Computed values

Crystal, Space group, System, Method, Remark, Result
α-cristobalite SiO₂(101) slab with single (Q3) silanols at a coverage of 4.9 nm⁻², -, "Ga atom (bonded to 3 Br, and to O of the surface) of intact adsorbed GaBr3, adsorbed at an areal density of 0.61/nm²", r²SCAN ΔSCF on r²SCAN+rVV10 geometries, "its lab check passed, but had no case like this; its calibration, in a metal, may not carry over", binding energy Eb of the gallium 2p3/2 level with respect to the vacuum level of the surface without adsorbates (calibrated to one measured line) 1124.40 eV
monoclinic HfO2, P21/c, "Ba on Hf's site next to interstitial F, charge -3, on the O site with 3 Hf at 2.04 to 2.14 Å", r²SCAN, "such values missed their lab check, which had only other elements", Hf 4f binding energy shift relative to defect-free bulk in the initial-state approximation (single atom 2.2 Å from the defect centre) -0.64 eV; Hf 4f binding energy shift relative to defect-free bulk in the initial-state approximation (single atom 2.4 Å from the defect centre) -0.63 eV; Hf 4f binding energy shift relative to defect-free bulk in the initial-state approximation (single atom 3.5 Å from the defect centre) -0.27 eV